Relaxed structures from a DFT study of In on Hf's site next to Sn on Hf's site in HfO2 (P21/c)

They can include metastable forms, forms that only their symmetry keeps from distorting, and reference structures, such as a clean host or a free molecule. Many lattices were held, and may come from another functional. Learned potentials proposed many of the starting structures, and made any amorphous part.

A supercell with the defect (46 Hf, 1 In, 96 O and 1 Sn atoms, net moment 1 μB), relaxed in HSE06:
144
Lattice="-4.2489 10.3633 -5.2169 4.2489 10.3633 5.2169 11.0918 -5.1816 -5.2374" pbc="T T T"
In 7.679 5.275 -8.875
O 6.096 6.524 -7.921
O 6.555 3.815 -7.664
O 6.66 9.016 -7.738
O 8.492 11.231 -7.066
O 8.473 0.877 -7.045
O 3.314 6.053 -7.05
O 8.526 6.114 -7.029
Sn 5.039 5.016 -6.81
Hf 5.089 10.128 -6.763
Hf 7.284 2.377 -6.291
Hf 7.307 7.539 -6.316
Hf 2.185 7.564 -6.313
O 9.021 -1.711 -6.041
O 3.936 3.49 -6.01
O 9.016 3.469 -6.038
O -1.204 8.643 -6.03
O 3.911 8.633 -6.033
O 9.007 8.666 -6.009
O 10.856 -3.876 -5.404
O 10.857 1.249 -5.352
O 5.731 6.375 -5.35
O 5.732 11.606 -5.351
O 10.843 11.599 -5.352
O 5.738 1.242 -5.333
O 0.629 6.44 -5.344
O 10.859 6.438 -5.344
O 0.613 11.636 -5.326
O 1.108 9.12 -5.115
O 6.208 9.089 -5.115
O 6.266 3.87 -5.039
O 8.038 12.059 -4.454
O 8.064 1.702 -4.425
O 2.933 6.907 -4.429
O 8.026 6.904 -4.419
O -2.109 12.058 -4.444
O 2.925 12.088 -4.421
Hf 9.766 -2.399 -4.16
Hf 9.767 2.806 -4.158
Hf 9.729 13.156 -4.155
Hf 4.668 2.821 -4.129
Hf -0.463 7.993 -4.14
Hf 4.648 7.982 -4.145
Hf 9.754 7.986 -4.149
Hf -0.34 13.226 -4.127
Hf 4.65 13.164 -4.147
Hf 6.881 0.208 -3.704
Hf 11.985 0.207 -3.717
Hf 1.762 5.41 -3.708
Hf 6.872 5.375 -3.702
Hf 11.987 5.395 -3.712
Hf 1.765 10.57 -3.685
Hf 6.865 10.569 -3.706
Hf 11.979 10.584 -3.715
Hf 6.841 15.764 -3.732
O 8.547 14.665 -3.451
O 8.593 -0.886 -3.426
O 3.47 4.311 -3.403
O 8.599 4.308 -3.421
O -1.556 9.5 -3.411
O 3.487 9.491 -3.419
O 8.581 9.486 -3.414
O 3.487 14.687 -3.429
O 5.317 1.334 -2.721
O 10.427 1.323 -2.747
O 0.193 6.522 -2.727
O 5.31 6.519 -2.736
O 10.417 6.511 -2.74
O 0.224 11.728 -2.719
O 5.312 11.698 -2.738
O 10.416 11.689 -2.743
O 5.296 16.889 -2.742
O 5.782 -1.33 -2.508
O 5.775 3.849 -2.477
O 10.9 3.84 -2.52
O 0.663 3.864 -2.518
O 0.705 9.036 -2.489
O 5.788 9.029 -2.502
O 10.896 9.026 -2.517
O 0.69 14.235 -2.499
O 5.782 14.21 -2.513
O 2.496 0.892 -1.756
O 7.621 0.857 -1.816
O 7.612 6.044 -1.804
O 2.504 6.065 -1.825
O 12.729 6.058 -1.835
O 2.515 11.235 -1.807
O 7.623 11.25 -1.829
O 2.506 16.425 -1.81
Hf 4.22 -0.213 -1.523
Hf -0.915 4.982 -1.534
Hf 4.211 4.975 -1.532
Hf 9.333 4.963 -1.544
Hf -0.895 10.152 -1.53
Hf 4.229 10.153 -1.529
Hf 9.334 10.151 -1.543
Hf -0.898 15.319 -1.515
Hf 4.226 15.337 -1.538
Hf 1.287 2.42 -1.148
Hf 6.457 2.365 -1.101
Hf 11.548 2.364 -1.115
Hf 1.332 7.56 -1.086
Hf 6.446 7.558 -1.099
Hf 11.555 7.558 -1.105
Hf 1.332 12.735 -1.078
Hf 6.465 12.758 -1.095
Hf 1.315 17.931 -1.078
O 8.164 3.447 -0.822
O 3.047 3.479 -0.78
O 13.244 3.463 -0.831
O 3.052 8.646 -0.801
O 8.155 8.656 -0.809
O 3.045 13.831 -0.817
O 4.883 6.448 -0.119
O 9.977 6.442 -0.134
O 4.89 11.631 -0.133
O 0.262 3.912 0.107
O 5.386 3.948 0.115
O 10.457 3.919 0.088
O 0.244 9.1 0.114
O 5.358 9.121 0.112
O 10.471 9.103 0.097
O 0.241 14.28 0.111
O 5.356 14.297 0.098
O 0.182 19.424 0.085
O 2.088 6.874 0.792
O 7.184 6.932 0.799
O 12.29 6.895 0.771
O 2.08 12.078 0.792
O 7.188 12.096 0.795
O 2.059 17.276 0.801
Hf 3.789 7.994 1.08
Hf 8.902 8.008 1.072
Hf 3.785 13.181 1.057
Hf 6.033 5.434 1.528
Hf 6.009 10.587 1.512
O 2.584 4.219 1.82
O 2.613 9.492 1.808
O 7.728 9.519 1.808
O 2.609 14.68 1.797
O 4.439 6.521 2.493
O 4.455 11.714 2.466
O 4.926 9.044 2.717
Hf 3.351 10.149 3.7
